Compound	Space group	Case	Method	Remark	Result
a-InGaZnO (In:Ga:Zn = 1:3:6)	-	O atom (neighbours Zn at 1.85 Å (which has 3 O), In at 2.07 Å (4 O), Zn at 2.16 Å (4 O), Zn at 2.18 Å (5 O); 3.18 Å from the defect) at an O vacancy holding one H (charge 0; as H on metal; the missing O was bonded to 2 Ga and 2 Zn; nearest metals Ga at 1.8 Å, Ga at 2.1 Å, Zn at 2.5 Å, Zn at 2.9 Å and Zn at 2.9 Å)	r²SCAN	a learned potential made the glass; this form is never the stable one in HSE06	s-channel spin population in the atom's projector augmented-wave sphere 0.005 electrons; spin-up minus spin-down p occupancy of the atom's PAW sphere 0.076 electrons
amorphous indium-gallium oxide (2:1 In:Ga)	-	O atom (bonded to 4 In; 3.20 Å from the defect) at interstitial H (charge -1; as a hydroxyl; nearest metals In at 2.5 Å, In at 2.7 Å, In at 2.7 Å, In at 2.7 Å and In at 2.8 Å)	r²SCAN	such values missed their lab check; a learned potential made the glass; metals trap two of the electrons, and in HSE06 such forms are almost never as stable as charge +1; includes a lasting rearrangement of the glass	¹⁷O C_Q -3.66 MHz; EFG asymmetry parameter η 0.54
corundum (Al2O3)	-	Y_{Al}-Zn_{Al} associate, charge +2, spin 3/2, about C1 symmetry, nucleus: O with 2 Al at 1.89 to 1.90 Å, 1 Zn at 2.05 Å and 1 Y at 2.12 Å, 2.61 Å from the atom with the most spin	PBEsol on HSE06 geometries	the ground state is unsure	isotropic ¹⁷O HFCC -14.7 MHz; anisotropic ¹⁷O hyperfine coupling constant b (A∥ = a + 2b) -10.4 MHz; ∫(ρ↑ − ρ↓) dV over the atom's Voronoi cell 0.245 electrons
a-InGaZnO4 (cooled at 3 K/ps) with interstitial F	-	averaged over sites	HSE06 (relaxed in HSE06)	a learned potential made the glass; not checked against measurements; a lower hop is often missed; one hop doesn't show how mobile it is	smallest single-hop migration energy barrier for F at charge -1 0.98 eV
phosphorus-doped oxide (PSG) with 1 P per 8 Si (Si32P4O74 cell)	-	reaction P-O + HBr → P-Br + H-O of one molecule with one P-O bond, local geometry of one site selected for a low transition state: P–O 1.6 Å, P–O–P 133°, 4 O nearest neighbours at the attacked P, 2 P at the leaving O	r²SCAN+rVV10	the glass is a bond-switching model	ZPE correction to the energy of the unreacted molecule next to the bond (relative to the free gas and bare glass) 0.04 eV; zero-point energy correction to the reaction energy (relative to the free gas and the empty glass) 0.14 eV
a-InGaZnO (In:Ga:Zn = 4:1:1)	-	O atom (bonded to 2 In, 1 Ga and 1 Zn; 3.93 Å from the defect) at interstitial H (charge +1; as a hydroxyl; nearest metals In at 2.5 Å, Zn at 2.5 Å, In at 2.6 Å, In at 2.8 Å and In at 3.0 Å)	r²SCAN	not checked against measurements; a learned potential made the glass; without the cell's charged background, about 0.2 eV higher per unit of positive charge; with the core hole its sign may differ	initial-state chemical shift of the O 1s binding energy from its mean in the defect-free film 0.16 eV; O 1s BE shift (initial state only, same atom, defective minus pristine) 0.16 eV
bare Ta(110)	-	ordered monolayer of the alcohol C12H26O (R-OH → RO* + ½ H2, R = dodecyl), 3.72 molecules per nm², 2 per cell	optB88-vdW on rev-vdW-DF2 geometries	not checked against measurements; noisy by about 0.05 eV	work function Φ of the uncoated substrate 5.00 eV
h-BN	P63/mmc	O on N's site next to interstitial H, at the measured lattice, charge +1, spin 1/2, about Cs symmetry, nucleus: N with 3 B at 1.44 to 1.46 Å, 2.16 Å from the atom with the most spin, mean of 2 alike	r²SCAN on HSE06 geometries	-	quadrupolar coupling constant CQ for nitrogen-14 0.74 MHz; ∫(ρ↑ − ρ↓) dV over the atom's Voronoi cell 0.138 electrons